According to PET-OMat-S (machine-learned potential), Al₂InAs₂P (P3m1, #156) has an energy of mixing from InAl2As3 and InAl2P3 in the P3m1 structure of 11.60 meV/atom.